Compound & Space group & Case & Method & Density of states within about 0.4 eV of the Fermi level [states/eV per atom] \\
\hline
tetragonal HfCo₂B₂ & I4/mmm & phosphorus dopant on a boron site, substituted fraction x = 1/10 & PBEsol & 0.468 \\